compound, symmetry, case, functional, remark, isotropic ⁷⁷Se hyperfine coupling constant [MHz], ⁷⁷Se anisotropic HFCC A_dip (A∥ = A_iso + 2A_dip) [MHz]
diamond cubic Si, -, "Pt_Si-Se_Si pair, charge +1, spin 1/2, about C1 symmetry, nucleus: Se with 3 Si at 2.43 Å and 1 Pt at 2.52 Å, part of the defect, 2.52 Å from the atom with the most spin", hybrid DFT (HSE06), "sensitive to the k-mesh; rough, as it's sensitive to the k-mesh; the isotropic part lacks core polarization; in a test radical the isotropic part was over 25% off the all-electron value", -28.5, -3.50
cubic InP, F-43m, "Se_P-V_In pair, charge -1, spin 1/2, about Cs symmetry, nucleus: Se with 3 In at 2.64 to 2.66 Å, part of the defect, 4.17 Å from the atom with the most spin", DD-PBE0 on HSE06 geometries, the isotropic part lacks core polarization, -1.02, 1.65